First-principles data

Compound; System; Theory; Carbon 2p content of the orbital vacated by vertical electron removal [%]; Chlorine 3p content of the orbital vacated by vertical electron removal [%]; Hydrogen 1s content of the orbital vacated by vertical electron removal [%]; Boron 2p content of the orbital vacated by vertical electron removal [%]; rms radius of the hole orbital for vertical ionization [angstrom]
gaseous BEt2Cl; name: chlorodiethylborane; ωB97M-V//ωB97X-D3(BJ); 43; 37; 9; 7; 2.0